compound & symmetry & functional & colour CIELAB (L*) & colour CIELAB (a*) & colour CIELAB (b*) & colour CIELAB (C*) \\
\hline
LaZnGeF & P4/nmm, no. 129 & r2SCAN meta-GGA & 75 & -2 & 0.00 & 2 \\
ordered BaMg$_{1.5}$Zn$_{0.5}$Ge$_2$ & P-4m2, no. 115 & r2SCAN meta-GGA & 72 & 1 & -9 & 9 \\
Y$_8$CN$_3$S$_4$ & R-3m, no. 166 & r2SCAN meta-GGA & 46 & -7 & -6 & 9 \\
Ba$_2$AuZn$_3$Sn$_4$ & P-4m2, no. 115 & r2SCAN meta-GGA & 79 & -1 & -1 & 2 \\
Mg2ZnIn & P4/mmm & r2SCAN meta-GGA & 93 & -3 & -2 & 4 \\
Sc$_3$NbRh$_4$ & P4/mmm, no. 123 & r2SCAN meta-GGA & 76 & 4 & 14 & 15 \\
Pr2Ru3Ge5 & Ibam & r2SCAN meta-GGA & 73 & 0.00 & 4 & 4 \\
rock-salt SnSb & Fm-3m, no. 225 & r²SCAN+rVV10 & 93 & 0.00 & -1 & 1 \\
SrPd2Ag10 & Fmmm & r2SCAN meta-GGA & 85 & 2 & 11 & 11 \\
NaClF5 & Cmcm & r2SCAN meta-GGA & 65 & -4 & 20 & 21 \\
Nb$_2$Co$_2$Pd & P4/mbm, no. 127 & r2SCAN meta-GGA & 79 & 1 & -2 & 3 \\
Hf2In3 & Fdd2 & r2SCAN meta-GGA & 78 & 2 & 2 & 3 \\